First-principles data

* triclinic SiGeTe₂I₂ in #2: rVV10 (remark: doubtful: it relaxed to a cell whose proportions differ from the given one's by over 8%) volume 36.4 A^3/atom
* cubic Mg₄Te₃O in #215: r2SCAN+rVV10 calculated band gap Eg 0.57 eV
* rhombohedral PtMnF₆ in #148, uniaxial strain ε = +3% along [112̄0]: DFT-r2SCAN net spin moment 0.00 μB/atom
* orthorhombic Cu₃Ba₂O₅ in #65: vdW-DF-cx volume 15.0 A^3/atom